Relaxed structures from a DFT study of interstitial O near the interface of amorphous HfO2 on amorphous InGaZn4O7

They can include metastable forms and reference structures, such as a clean host or a free molecule. Learned potentials proposed many of the starting structures, and made any amorphous part.

A periodic cell (Ga11Hf40In11O158Zn44, charge +1, net moment 1 μB), relaxed in HSE06:
264
Lattice="11 0 0 0 11 0 0 0 26.5684" pbc="T T T"
O 4.366 8.696 0.255
O 0.088 7.234 0.561
O 2.99 6.578 0.663
In 1.463 2.555 0.839
O 6.807 9.02 0.825
O 9.711 9.538 0.827
Zn 2.438 8.46 0.896
Zn 0.098 10.886 0.977
Zn 7.327 7.122 1.081
O 6.135 5.565 1.309
O 5.123 0.099 1.433
Zn 5.9 1.895 1.428
O 1.381 4.527 1.434
O 1.753 10.045 1.534
In 8.001 10.573 1.504
O 10.839 1.648 1.972
Zn 4.335 5.965 1.966
Zn 3.282 0.072 2.111
O 7.792 1.503 2.204
Zn 10.214 7.985 2.183
Zn 5.508 9.383 2.324
O 2.596 1.861 2.467
O 5.326 3.32 2.601
Ga 9.276 2.399 2.736
O 8.874 4.154 2.662
Zn 6.87 4.45 2.749
O 8.501 7.217 2.714
O 5.01 7.644 3.018
Zn 1.449 5.176 3.198
O 7.109 10.038 3.494
Zn 0.954 1.79 3.704
O 3.409 5.497 3.68
O 0.109 6.458 3.722
O 6.029 7.203 3.725
In 3.692 3.18 3.756
O 10.339 9.148 3.886
O 4.036 10.394 3.883
In 9.058 5.676 4.127
Zn 8.001 8.509 4.256
Zn 5.778 0.172 4.404
O 1.696 3.511 4.407
O 9.931 1.83 4.456
O 2.254 8.213 4.628
O 7.142 4.758 4.693
Zn 10.043 10.883 4.673
Ga 0.412 7.932 4.79
O 4.965 1.982 5.019
O 1.348 0.268 5.061
Ga 3.394 6.746 5.086
Ga 2.782 9.954 5.112
Zn 6.328 3.263 5.498
O 8.246 7.151 5.628
Zn 0.954 4.562 5.909
O 9.997 4.897 5.884
O 4.902 7.214 5.993
Zn 9.515 2.99 6.084
Zn 6.504 6.047 6.106
O 8.938 10.425 6.162
O 2.302 5.92 6.42
O 6.019 10.782 6.368
Ga 1.201 1.272 6.633
O 0.079 7.863 6.593
Zn 4.657 1.219 6.788
O 7.742 2.36 6.752
Zn 5.314 8.936 6.828
O 3.357 9.608 6.845
O 0.415 2.894 6.918
O 5.322 4.401 6.901
Ga 7.673 0.453 6.967
In 9.416 6.535 7.314
Zn 10.181 9.518 7.38
O 2.843 1.159 7.451
O 0.205 0.187 7.733
Zn 3.738 5.188 7.654
Zn 1.769 7.425 7.801
O 7.604 5.488 7.98
In 6.581 3.593 8.424
O 6.326 8.297 8.402
O 5.249 1.955 8.509
Ga 2.64 10.414 8.459
Zn 0.625 3.843 8.71
O 10.743 5.594 8.702
O 7.68 0.208 8.77
O 9.387 8.339 8.756
O 3.424 6.829 8.919
O 1.47 9.018 8.881
O 2.583 4.092 8.96
Zn 3.315 2.295 9.215
Ga 0.25 0.881 9.447
Zn 4.598 8.295 9.514
Zn 5.723 0.474 9.638
In 6.722 6.417 9.621
O 4.171 10.194 9.598
O 10.682 2.55 9.8
In 7.695 9.297 9.816
O 2.04 0.708 9.855
O 5.322 4.863 10.013
In 10.929 8.926 10.334
Zn 8.237 1.323 10.436
O 7.358 3.101 10.401
Ga 10.28 5.903 10.441
O 10.101 10.848 10.384
In 3.284 5.454 10.525
O 8.431 6.094 10.855
O 6.038 7.934 10.885
O 4.067 2.059 11.044
O 0.517 7.097 11.074
O 6.902 10.943 11.109
Zn 5.561 3.317 11.364
O 8.929 8.837 11.494
In 3.307 10.947 11.535
Zn 8.423 4.248 11.63
O 10.417 4.534 11.687
Zn 10.761 2.605 11.762
O 1.568 9.776 11.944
O 2.27 4.569 12.12
O 3.695 6.881 12.103
Zn 2.044 7.933 12.188
Zn 9.389 10.605 12.241
O 9.07 1.589 12.286
Zn 2.748 2.638 12.414
Zn 8.29 7.355 12.547
Ga 5.148 7.928 12.601
O 4.691 9.716 12.582
O 1.009 1.818 12.974
Zn 6.343 10.774 12.952
Zn 0.515 5.448 13.079
O 5.132 4.004 13.161
O 6.538 7.018 13.436
O 3.72 0.927 13.452
O 8.17 4.096 13.553
Zn 3.468 5.093 13.645
Zn 1.025 10.852 13.699
O 6.533 1.612 13.778
O 1.372 7.113 13.796
Ga 8.26 2.269 13.854
O 9.552 6.644 13.878
O 10.182 9.967 13.877
Zn 6.48 5.072 13.982
Zn 10.73 8.12 14.341
O 7.147 9.59 14.293
O 2.947 3.182 14.417
O 10.91 4.259 14.641
Zn 4.058 10.256 14.612
Hf 4.801 2.228 14.677
O 4.503 8.198 14.725
O 2.17 9.723 14.9
Hf 1.119 2.684 14.977
O 9.294 1.528 15.177
Hf 9.274 5.262 15.363
O 3.092 5.757 15.447
Hf 2.562 7.714 15.434
Hf 8.727 10.331 15.371
Hf 6.496 7.843 15.532
O 0.96 0.855 15.599
O 7.262 5.894 15.618
O 4.758 0.689 16.018
O 5.096 3.769 16.031
O 8.467 8.346 16.105
O 8.19 3.765 16.232
O 0.632 7.962 16.171
O 7.525 0.472 16.542
O 10.229 10.012 16.625
O 1.806 3.315 16.805
Hf 1.294 10.283 16.869
O 5.382 6.578 17.02
O 5.865 9.107 17.008
Hf 3.375 4.615 17.108
O 9.821 6.041 17.144
Hf 8.723 2.071 17.215
O 2.892 8.771 17.199
Hf 6.587 4.719 17.37
Hf 10.073 8.057 17.459
Hf 5.842 0.072 17.655
O 1.926 0.71 18.077
O 10.236 3.521 18.06
Hf 4.466 7.933 18.192
O 10.145 1.048 18.294
O 7.238 2.862 18.325
O 2.969 6.219 18.294
Hf 0.898 2.318 18.503
O 4.874 4.262 18.489
O 7.672 5.799 18.739
O 0.295 9.418 18.656
O 8.73 8.677 18.914
O 7.494 0.291 19.001
O 4.728 9.887 18.96
O 5.088 1.498 19.208
O 2.316 3.805 19.208
Hf 9.533 5.096 19.182
O 0.334 6.902 19.374
Hf 9.362 10.613 19.553
O 5.65 7.448 19.84
Hf 4.178 3.24 20.082
Hf 1.877 5.7 20.051
Hf 7.196 1.984 20.295
Hf 7.662 7.714 20.307
O 8.636 3.636 20.374
Hf 1.062 8.761 20.364
O 0.614 2.019 20.517
O 2.385 10.315 20.532
Hf 4.337 10.984 20.533
O 2.793 7.595 20.561
O 10.941 4.694 20.732
O 8.973 1.119 20.844
O 8.993 6.419 20.911
O 5.894 3.418 21.098
O 10.876 10.347 21.056
O 3.308 1.675 21.159
O 3.582 5.029 21.169
O 8.358 9.515 21.285
O 6.151 0.517 21.419
Hf 9.989 2.735 21.566
Hf 4.684 7.421 21.658
Hf 1.565 0.712 21.794
O 4.694 9.47 21.884
O 10.938 8.016 22.103
O 6.701 8.014 22.182
O 1.421 6.017 22.312
Hf 10.262 5.894 22.406
O 7.855 2.547 22.658
O 5.707 5.907 22.661
Hf 6.533 10.078 22.734
Hf 9.839 9.886 22.822
O 10.851 1.187 22.939
Hf 6.553 4.096 22.936
O 1.78 3.397 23.023
O 1.693 9.748 22.985
Hf 3.028 4.792 23.14
O 10.304 3.96 23.185
O 8.276 5.524 23.392
O 3.548 7.342 23.35
Hf 1.513 7.758 23.497
O 8.253 10.909 23.546
O 4.642 3.516 23.62
O 2.349 1.078 23.733
O 8.785 8.335 23.84
Hf 7.125 7.082 24.088
O 5.709 0.573 24.207
Hf 0.557 2.541 24.455
O 10.98 6.744 24.522
O 5.875 8.82 24.53
Hf 7.771 1.555 24.623
O 10.819 9.648 24.685
Hf 4.042 1.945 24.835
O 7.187 3.619 24.934
Zn 9.144 4.188 24.882
O 2.543 5.775 24.89
Hf 1.823 10.523 24.922
O 9.543 2.149 25.086
O 5.622 6.143 25.27
O 2.188 8.503 25.324
Hf 4.026 7.284 25.435
O 2.409 2.943 25.607
O 3.634 0.065 25.714
O 0 4.157 25.735
Hf 9.848 8.126 25.652
O 8.229 6.965 25.909
O 0.802 0.94 25.996
Hf 5.545 10.243 26.024
O 7.275 0.413 26.256
O 5.128 2.63 26.344
Zn 5.931 4.425 26.254
Hf 1.129 5.681 26.363

A periodic cell (Ga11Hf40In11O158Zn44), relaxed in HSE06:
264
Lattice="11 0 0 0 11 0 0 0 26.5684" pbc="T T T"
O 4.42 8.584 0.142
O 10.945 7.1 0.523
O 2.939 6.473 0.628
In 1.502 2.513 0.836
O 9.753 9.482 0.864
Zn 0.197 10.779 1.043
Zn 7.309 7.107 1.125
O 6.783 8.996 1.074
O 6.14 5.523 1.322
Zn 5.925 1.822 1.392
O 1.282 4.474 1.442
Zn 2.845 8.356 1.42
In 8.047 10.588 1.406
O 5.192 -0.001 1.486
O 1.885 9.969 1.504
O 7.935 1.589 1.879
O 10.921 1.578 2.006
Zn 4.402 6.052 1.964
Zn 3.343 0.093 2.123
Zn 10.171 7.865 2.159
O 2.656 1.883 2.453
Zn 5.443 9.194 2.546
Ga 9.348 2.408 2.649
O 8.928 4.158 2.64
O 5.479 3.117 2.725
Zn 6.926 4.364 2.696
O 8.461 7.133 2.774
O 4.17 7.799 2.878
Zn 1.446 5.184 3.185
O 3.442 5.415 3.601
O 7.412 10.773 3.643
Zn 0.98 1.78 3.731
In 3.704 3.248 3.719
O 0.124 6.552 3.659
O 10.161 9.173 3.938
O 6.806 9.489 4.031
O 4.057 10.56 3.961
In 9.092 5.611 4.149
Zn 5.676 0.491 4.446
O 9.857 1.865 4.425
O 1.669 3.538 4.38
Zn 8.312 8.385 4.377
O 7.105 4.858 4.613
Ga 3.591 7.047 4.618
O 2.182 8.392 4.608
Zn 9.578 10.957 4.56
Ga 0.393 8.013 4.775
O 1.42 0.373 5.088
O 4.872 2.197 5.162
Ga 2.79 10.066 5.155
Zn 6.33 3.403 5.528
O 8.298 7.064 5.732
O 5.044 7.402 5.691
Zn 1.077 4.657 5.903
O 10.086 4.92 5.874
Zn 9.573 3.022 6.082
Zn 6.512 6.149 6.071
O 2.402 6.088 6.25
O 8.877 10.471 6.251
O 5.969 10.948 6.406
O 0.083 7.937 6.577
Ga 1.207 1.315 6.654
Zn 5.408 9.031 6.693
O 7.756 2.455 6.755
Zn 4.642 1.355 6.877
O 0.466 2.956 6.914
O 5.405 4.586 6.935
O 3.324 9.552 6.882
Ga 7.637 0.556 7.008
In 9.499 6.542 7.363
Zn 10.197 9.576 7.366
O 2.843 1.167 7.507
Zn 3.725 5.328 7.506
Zn 2.002 7.672 7.544
O 0.198 0.247 7.753
O 7.7 5.505 8.075
O 6.362 8.372 8.335
In 6.616 3.687 8.46
Ga 2.664 10.468 8.496
O 5.262 2.079 8.572
Zn 0.656 3.872 8.709
O 7.669 0.3 8.808
O 10.726 5.574 8.756
O 3.506 6.904 8.847
O 9.411 8.389 8.761
O 2.619 4.165 8.904
O 1.508 9.063 8.875
Zn 3.31 2.372 9.259
Zn 4.652 8.378 9.419
Ga 0.265 0.915 9.471
In 6.763 6.479 9.626
O 4.2 10.266 9.618
Zn 5.727 0.567 9.681
O 10.708 2.589 9.816
In 7.713 9.364 9.8
O 2.051 0.766 9.904
O 5.364 4.931 10.06
In 10.945 8.938 10.29
O 7.373 3.144 10.445
O 10.123 10.867 10.394
Zn 8.241 1.372 10.476
In 3.314 5.53 10.455
Ga 10.289 5.923 10.48
O 6.067 8.012 10.839
O 8.447 6.134 10.904
O 4.086 2.1 11.071
O 0.517 7.134 11.094
O 6.909 10.987 11.134
Zn 5.569 3.377 11.377
O 8.927 8.873 11.489
In 3.322 10.978 11.558
Zn 8.432 4.289 11.657
O 10.431 4.557 11.727
Zn 10.769 2.63 11.775
O 1.588 9.809 11.96
O 2.31 4.618 12.079
O 3.712 6.929 12.063
Zn 2.055 7.963 12.18
Zn 9.417 10.619 12.243
O 9.09 1.606 12.31
Zn 2.747 2.683 12.405
Ga 5.175 7.958 12.541
Zn 8.309 7.399 12.557
O 4.708 9.736 12.6
O 1.024 1.841 12.978
Zn 6.358 10.795 12.97
Zn 0.559 5.46 13.084
O 5.144 4.027 13.186
O 6.536 7.046 13.416
O 3.727 0.936 13.473
O 8.183 4.112 13.577
Zn 3.48 5.115 13.633
Zn 1.039 10.866 13.702
O 6.542 1.631 13.8
O 1.395 7.126 13.79
Ga 8.27 2.282 13.873
O 9.552 6.668 13.892
O 10.194 9.979 13.886
Zn 6.489 5.102 13.982
Zn 10.747 8.13 14.341
O 7.157 9.599 14.301
O 2.95 3.205 14.401
O 10.928 4.275 14.644
Zn 4.068 10.263 14.625
Hf 4.803 2.244 14.686
O 4.506 8.215 14.755
O 2.176 9.731 14.909
Hf 1.128 2.694 14.982
O 9.304 1.541 15.195
Hf 9.275 5.264 15.352
O 3.097 5.761 15.448
Hf 2.575 7.72 15.434
Hf 8.738 10.336 15.381
Hf 6.5 7.859 15.525
O 0.967 0.864 15.602
O 7.263 5.908 15.613
O 4.765 0.7 16.028
O 5.094 3.775 16.049
O 8.47 8.354 16.108
O 8.186 3.774 16.244
O 0.639 7.957 16.166
O 7.53 0.476 16.547
O 10.238 10.007 16.629
O 1.825 3.314 16.804
Hf 1.298 10.278 16.868
O 5.382 6.572 17.018
O 5.877 9.108 17.014
Hf 3.38 4.631 17.124
O 9.814 6.032 17.135
Hf 8.723 2.078 17.231
O 2.892 8.77 17.206
Hf 6.589 4.724 17.376
Hf 10.083 8.042 17.461
Hf 5.845 0.077 17.665
O 1.938 0.699 18.077
O 10.243 3.514 18.057
Hf 4.476 7.932 18.183
O 10.148 1.038 18.293
O 7.236 2.869 18.337
O 2.972 6.226 18.318
Hf 0.903 2.304 18.5
O 4.879 4.269 18.501
O 0.309 9.395 18.646
O 7.676 5.818 18.749
O 8.736 8.661 18.911
O 7.495 0.296 19.003
O 4.732 9.88 18.964
O 5.081 1.486 19.204
O 2.316 3.796 19.2
Hf 9.548 5.097 19.184
O 0.301 6.859 19.339
Hf 9.354 10.601 19.557
O 5.626 7.423 19.832
Hf 4.178 3.221 20.079
Hf 1.846 5.673 20.071
Hf 7.201 1.981 20.317
Hf 7.654 7.676 20.285
O 8.646 3.627 20.376
Hf 1.058 8.757 20.364
O 0.631 1.99 20.505
Hf 4.343 10.966 20.547
O 2.745 7.56 20.627
O 2.387 10.3 20.557
O 10.941 4.665 20.718
O 8.982 1.115 20.838
O 8.976 6.391 20.93
O 10.87 10.33 21.044
O 5.884 3.407 21.101
O 3.322 1.658 21.172
O 3.555 4.979 21.187
O 8.347 9.497 21.27
O 6.151 0.501 21.413
Hf 10.019 2.728 21.547
Hf 4.679 7.379 21.663
Hf 1.575 0.705 21.825
O 4.697 9.436 21.884
O 10.95 7.977 22.058
O 6.699 7.981 22.154
O 1.39 5.931 22.306
Hf 10.218 5.881 22.451
O 7.824 2.521 22.645
O 5.738 5.883 22.634
Hf 6.572 10.028 22.702
Hf 9.87 9.848 22.823
O 10.841 1.146 22.933
O 1.716 3.245 22.955
Hf 6.522 4.068 22.956
O 1.629 9.715 22.993
Hf 2.934 4.67 23.128
O 10.283 3.931 23.176
O 8.267 5.484 23.447
O 3.557 7.268 23.353
Hf 1.531 7.703 23.449
O 8.27 10.878 23.507
O 4.606 3.485 23.622
O 2.371 0.985 23.765
O 8.827 8.258 23.774
Hf 7.101 7.077 24.086
O 5.69 0.602 24.197
Hf 0.525 2.461 24.479
O 10.954 6.715 24.464
O 6.03 8.881 24.495
Hf 7.748 1.501 24.585
O 10.777 9.66 24.717
Hf 4.056 1.877 24.832
O 2.451 5.676 24.843
O 7.157 3.558 24.943
Zn 9.121 4.123 24.871
Hf 1.83 10.429 24.97
O 9.524 2.088 25.076
O 5.591 6.111 25.244
O 2.158 8.417 25.265
Hf 3.902 7.153 25.456
O 2.384 2.906 25.572
Hf 9.847 8.091 25.621
O 10.966 4.1 25.712
O 3.653 0.017 25.752
O 8.153 7.057 25.923
O 0.817 0.875 26.028
Hf 5.527 10.169 26.054
O 7.292 0.264 26.16
Zn 5.896 4.4 26.238
O 5.081 2.611 26.376
Hf 1.079 5.627 26.373

A periodic cell (Ga11Hf40In11O158Zn44, charge -1, net moment 1 μB), relaxed in HSE06:
264
Lattice="11 0 0 0 11 0 0 0 26.5684" pbc="T T T"
O 4.385 8.574 0.159
O 10.924 7.128 0.538
O 2.921 6.44 0.624
In 1.476 2.516 0.847
O 9.694 9.513 0.849
Zn 0.152 10.789 1.04
Zn 7.285 7.141 1.137
O 6.693 9.002 1.173
O 6.132 5.564 1.303
Zn 5.863 1.873 1.439
O 1.234 4.474 1.447
Zn 2.81 8.33 1.443
O 1.869 9.968 1.434
O 5.189 0.039 1.507
In 7.98 10.602 1.519
O 7.853 1.655 1.885
O 10.866 1.587 1.983
Zn 4.367 5.963 1.991
Zn 3.329 0.075 2.126
Zn 10.162 7.946 2.183
O 2.615 1.854 2.453
Ga 9.299 2.438 2.644
O 5.356 3.296 2.603
O 8.915 4.203 2.628
Zn 6.917 4.399 2.688
Zn 5.394 9.11 2.668
O 8.437 7.207 2.766
O 4.075 7.719 2.887
Zn 1.422 5.14 3.207
O 3.399 5.348 3.623
Zn 0.919 1.754 3.728
O 0.128 6.534 3.672
O 7.676 10.553 3.664
In 3.691 3.167 3.756
O 10.218 9.174 3.904
O 4.072 10.553 3.938
In 9.089 5.683 4.133
Zn 8.136 8.538 4.276
Zn 5.891 0.167 4.442
O 9.848 1.892 4.401
O 1.655 3.484 4.406
O 6.223 8.908 4.511
Zn 9.488 10.953 4.503
O 7.125 4.851 4.612
Ga 3.525 6.971 4.64
O 2.181 8.379 4.638
Ga 0.382 8.018 4.772
O 5 2.077 5.042
O 1.459 0.38 5.082
Ga 2.813 10.056 5.146
Zn 6.347 3.367 5.485
O 8.332 7.134 5.671
O 4.926 7.206 5.823
Zn 1.054 4.637 5.903
O 10.076 4.929 5.863
Zn 9.577 3.031 6.052
Zn 6.562 6.126 6.061
O 2.365 6.063 6.243
O 9.003 10.601 6.311
O 6.053 10.945 6.445
Ga 1.252 1.325 6.64
O 0.11 7.943 6.587
Zn 5.535 8.96 6.555
Zn 4.696 1.347 6.802
O 7.78 2.487 6.783
O 0.451 2.933 6.925
O 5.397 4.496 6.904
O 3.345 9.554 6.873
Ga 7.692 0.597 7.043
In 9.506 6.564 7.317
Zn 3.777 5.371 7.438
Zn 10.25 9.588 7.354
O 2.903 1.202 7.478
Zn 2.031 7.686 7.515
O 0.372 0.183 7.789
O 7.675 5.53 7.999
O 6.405 8.37 8.288
In 6.632 3.674 8.428
O 5.292 2.056 8.545
Ga 2.669 10.482 8.463
Zn 0.668 3.88 8.7
O 10.7 5.567 8.738
O 7.718 0.315 8.839
O 3.547 6.89 8.809
O 9.439 8.403 8.754
O 2.624 4.168 8.896
O 1.591 9.021 8.92
Zn 3.357 2.382 9.219
Zn 4.668 8.4 9.311
Ga 0.313 0.92 9.482
In 6.764 6.485 9.575
O 4.218 10.269 9.599
Zn 5.743 0.549 9.65
O 10.729 2.586 9.812
In 7.737 9.364 9.782
O 2.1 0.778 9.9
O 5.378 4.939 10.045
In 10.979 8.933 10.266
O 7.382 3.163 10.435
In 3.323 5.529 10.422
O 10.181 10.86 10.403
Zn 8.226 1.385 10.493
Ga 10.284 5.93 10.46
O 6.077 8.026 10.782
O 8.439 6.144 10.877
O 4.098 2.123 11.063
O 0.512 7.13 11.103
O 6.903 10.988 11.136
Zn 5.575 3.394 11.361
O 8.931 8.881 11.483
In 3.349 10.977 11.534
Zn 8.429 4.307 11.649
O 10.425 4.567 11.716
Zn 10.771 2.641 11.765
O 3.721 6.924 12.046
O 1.615 9.817 11.972
O 2.312 4.63 12.068
Zn 2.071 7.968 12.174
Zn 9.441 10.62 12.229
O 9.095 1.609 12.306
Zn 2.748 2.691 12.382
Zn 8.313 7.405 12.54
Ga 5.198 7.955 12.458
O 4.712 9.718 12.6
O 1.027 1.853 12.971
Zn 6.356 10.797 12.967
Zn 0.571 5.47 13.061
O 5.149 4.035 13.181
O 6.528 7.066 13.396
O 3.743 0.927 13.464
O 8.183 4.123 13.57
Zn 3.482 5.121 13.622
Zn 1.056 10.871 13.692
O 6.547 1.637 13.802
O 1.401 7.137 13.787
Ga 8.272 2.292 13.864
O 9.546 6.682 13.886
O 10.197 9.988 13.886
Zn 6.487 5.119 13.97
Zn 10.752 8.138 14.333
O 7.148 9.612 14.313
O 2.951 3.203 14.387
O 10.928 4.289 14.637
Zn 4.069 10.259 14.621
Hf 4.804 2.246 14.68
O 4.497 8.232 14.808
O 2.173 9.737 14.921
Hf 1.129 2.704 14.974
O 9.302 1.554 15.191
Hf 9.272 5.277 15.344
O 3.095 5.762 15.443
Hf 2.573 7.724 15.445
Hf 8.739 10.346 15.379
Hf 6.489 7.876 15.52
O 0.969 0.873 15.596
O 7.254 5.923 15.6
O 4.771 0.708 16.029
O 5.086 3.776 16.047
O 8.47 8.367 16.107
O 8.183 3.789 16.241
O 0.631 7.965 16.167
O 7.537 0.481 16.558
O 10.237 10.02 16.631
O 1.822 3.321 16.8
Hf 1.294 10.286 16.868
O 5.379 6.572 17.028
O 5.887 9.111 17.032
Hf 3.376 4.636 17.124
O 9.808 6.044 17.129
Hf 8.722 2.093 17.227
O 2.881 8.775 17.223
Hf 6.583 4.731 17.373
Hf 10.074 8.052 17.461
Hf 5.846 0.084 17.672
O 1.927 0.71 18.077
O 10.239 3.528 18.055
Hf 4.474 7.939 18.188
O 10.136 1.051 18.3
O 7.229 2.864 18.332
O 2.965 6.23 18.318
Hf 0.894 2.314 18.507
O 4.873 4.27 18.503
O 7.669 5.808 18.741
O 0.296 9.405 18.654
O 8.725 8.665 18.911
O 7.481 0.289 19.019
O 4.719 9.891 18.964
O 5.074 1.493 19.209
O 2.307 3.803 19.201
Hf 9.538 5.106 19.187
O 0.291 6.867 19.34
Hf 9.348 10.605 19.565
O 5.626 7.446 19.843
Hf 4.171 3.23 20.086
Hf 1.834 5.678 20.076
Hf 7.192 1.985 20.324
Hf 7.65 7.709 20.313
O 8.639 3.63 20.372
Hf 1.05 8.764 20.372
O 0.622 1.996 20.51
Hf 4.332 10.974 20.549
O 2.74 7.566 20.626
O 2.377 10.308 20.559
O 10.931 4.673 20.719
O 8.972 1.121 20.844
O 8.96 6.401 20.938
O 5.877 3.412 21.108
O 10.868 10.341 21.054
O 3.311 1.665 21.175
O 3.54 4.98 21.191
O 8.359 9.501 21.268
O 6.136 0.511 21.422
Hf 10.007 2.736 21.556
Hf 4.671 7.396 21.674
Hf 1.565 0.707 21.837
O 4.67 9.455 21.902
O 10.941 7.987 22.063
O 6.681 8.023 22.177
O 1.376 5.938 22.308
Hf 10.201 5.894 22.466
O 5.751 5.896 22.605
O 7.818 2.535 22.655
Hf 9.853 9.861 22.831
Hf 6.526 10.068 22.756
O 10.83 1.156 22.935
O 1.708 3.248 22.963
Hf 6.518 4.075 22.97
O 1.636 9.714 23.005
Hf 2.92 4.678 23.136
O 10.272 3.944 23.176
O 3.547 7.256 23.357
O 8.26 5.501 23.464
Hf 1.517 7.705 23.463
O 8.255 10.899 23.51
O 4.597 3.496 23.623
O 2.357 0.985 23.776
O 8.815 8.278 23.78
Hf 7.086 7.098 24.092
O 5.694 0.606 24.196
Hf 0.521 2.459 24.489
O 10.93 6.73 24.472
O 6.006 8.889 24.528
Hf 7.734 1.494 24.637
O 10.773 9.669 24.718
Hf 4.049 1.883 24.837
O 2.416 5.683 24.842
Zn 9.117 4.123 24.873
O 7.161 3.566 24.955
Hf 1.83 10.427 24.994
O 9.519 2.088 25.082
O 5.574 6.102 25.219
O 2.149 8.41 25.273
Hf 3.886 7.143 25.472
O 2.381 2.904 25.584
Hf 9.823 8.126 25.646
O 10.96 4.106 25.707
O 3.656 0.022 25.757
O 8.119 7.107 25.931
O 0.805 0.883 26.025
Hf 5.513 10.16 26.127
O 7.308 0.214 26.182
O 5.099 2.608 26.349
Zn 5.9 4.41 26.255
Hf 1.052 5.644 26.388
